Computed values

KNaPdF₆ [P312] was studied in r2SCAN, where its field gradient Vzz (K) equals -0.99 ×10²¹ V/m², its field gradient's asymmetry (K) equals 0.00, its quadrupole coupling size (K) equals 1.45 MHz, its highest NQR line (K) equals 0.723 MHz, its field gradient Vzz (Na) equals 0.81 ×10²¹ V/m² and its field gradient's asymmetry (Na) equals 0.00.
Within r2SCAN+rVV10, PaIBr [C2/m] is found to have a field gradient Vzz (I) of 8.83 ×10²¹ V/m², a field gradient's asymmetry (I) of 0.08, a quadrupole coupling size (I) of 147 MHz, a highest NQR line (I) of 44.0 MHz, a field gradient Vzz (Br) of 3.19 ×10²¹ V/m² and a field gradient's asymmetry (Br) of 0.55.
CsNaSiS₃ [P-1] was studied in r2SCAN+rVV10, where its field gradient Vzz (Cs) equals 4.31 ×10²¹ V/m², its field gradient's asymmetry (Cs) equals 0.87, its quadrupole coupling size (Cs) equals 0.357 MHz, its highest NQR line (Cs) equals 0.070 MHz, its field gradient Vzz (Na) equals 0.62 ×10²¹ V/m² and its field gradient's asymmetry (Na) equals 0.11.
LaFeAl5 [P4/mmm] was studied in r2SCAN, where its field gradient Vzz (La) equals 0.11 ×10²¹ V/m², its field gradient's asymmetry (La) equals 0.00, its quadrupole coupling size (La) equals 0.537 MHz, its highest NQR line (La) equals 0.115 MHz, its field gradient Vzz (Fe) equals 0.94 ×10²¹ V/m² and its field gradient's asymmetry (Fe) equals 0.00.
V₅Mo₆Al [Cmmm] was studied in r2SCAN, where its field gradient Vzz (Al) equals 0.65 ×10²¹ V/m², its field gradient's asymmetry (Al) equals 0.37, its quadrupole coupling size (Al) equals 2.31 MHz and its highest NQR line (Al) equals 0.677 MHz.
Within r2SCAN, HfRh5As [P4/mmm] is found to have a field gradient Vzz (Hf) of -5.26 ×10²¹ V/m², a field gradient's asymmetry (Hf) of 0.00, a quadrupole coupling size (Hf) of 428 MHz, a highest NQR line (Hf) of 91.8 MHz, a field gradient Vzz (As) of 5.07 ×10²¹ V/m² and a field gradient's asymmetry (As) of 0.00.
RhCu₂ [P-3m1] was studied in r2SCAN, where its field gradient Vzz (Rh) equals -3.71 ×10²¹ V/m², its field gradient's asymmetry (Rh) equals 0.00, its field gradient Vzz (Cu) equals -0.92 ×10²¹ V/m², its field gradient's asymmetry (Cu) equals 0.00, its quadrupole coupling size (Cu) equals 4.88 MHz and its highest NQR line (Cu) equals 2.44 MHz.
Within r2SCAN, KFeTiSe₃ [P2₁/m] is found to have a field gradient Vzz (Ti) of -2.35 ×10²¹ V/m², a field gradient's asymmetry (Ti) of 0.17, a quadrupole coupling size (Ti) of 14.0 MHz and a highest NQR line (Ti) of 3.00 MHz.
Ta₂Al₃ [Fdd2] was studied in r2SCAN, where its field gradient Vzz (Ta) equals -10.7 ×10²¹ V/m², its field gradient's asymmetry (Ta) equals 0.51, its quadrupole coupling size (Ta) equals 818 MHz and its highest NQR line (Ta) equals 171 MHz.
Within r2SCAN+rVV10, FrLiCu₂Cl₄ [I222] is found to have a field gradient Vzz (Fr) of 16.1 ×10²¹ V/m², a field gradient's asymmetry (Fr) of 0.29, a field gradient Vzz (Li) of 0.025 ×10²¹ V/m², a field gradient's asymmetry (Li) of 0.80, a quadrupole coupling size (Li) of 0.024 MHz and a highest NQR line (Li) of 0.013 MHz.
Within r2SCAN, In₃GaSn₃ [P-1] is found to have a field gradient Vzz (Ga) of -4.14 ×10²¹ V/m², a field gradient's asymmetry (Ga) of 0.34, a quadrupole coupling size (Ga) of 17.1 MHz and a highest NQR line (Ga) of 8.73 MHz.
Within r2SCAN+U+rVV10, RbFe₂Cl₈ [C2/m] is found to have a field gradient Vzz (Rb) of 2.33 ×10²¹ V/m², a field gradient's asymmetry (Rb) of 0.59, a quadrupole coupling size (Rb) of 7.51 MHz, a highest NQR line (Rb) of 3.96 MHz, a field gradient Vzz (Fe) of 5.17 ×10²¹ V/m² and a field gradient's asymmetry (Fe) of 0.27.
Within r2SCAN, Rb₂Al₂O(AsO₄)₂ [P-1] is found to have a field gradient Vzz (Rb) of 4.34 ×10²¹ V/m², a field gradient's asymmetry (Rb) of 0.60, a quadrupole coupling size (Rb) of 14.0 MHz, a highest NQR line (Rb) of 7.42 MHz, a field gradient Vzz (Al) of -2.44 ×10²¹ V/m² and a field gradient's asymmetry (Al) of 0.08.
HfCuBi [Pmma] was studied in r2SCAN+rVV10, where its field gradient Vzz (Hf) equals -21.2 ×10²¹ V/m², its field gradient's asymmetry (Hf) equals 0.55, its quadrupole coupling size (Hf) equals 1724 MHz, its highest NQR line (Hf) equals 358 MHz, its field gradient Vzz (Cu) equals 5.24 ×10²¹ V/m² and its field gradient's asymmetry (Cu) equals 0.99.
Within r2SCAN, Mg5Ag2In2 [Cmce] is found to have a field gradient Vzz (Ag) of -6.10 ×10²¹ V/m², a field gradient's asymmetry (Ag) of 0.31, a field gradient Vzz (In) of 6.37 ×10²¹ V/m², a field gradient's asymmetry (In) of 0.15, a quadrupole coupling size (In) of 119 MHz and a highest NQR line (In) of 19.8 MHz.
Ti₄Nb₂In [C2/m] was studied in r2SCAN, where its field gradient Vzz (Nb) equals -0.15 ×10²¹ V/m², its field gradient's asymmetry (Nb) equals 0.16, its quadrupole coupling size (Nb) equals 1.12 MHz, its highest NQR line (Nb) equals 0.187 MHz, its field gradient Vzz (In) equals 11.9 ×10²¹ V/m² and its field gradient's asymmetry (In) equals 0.26.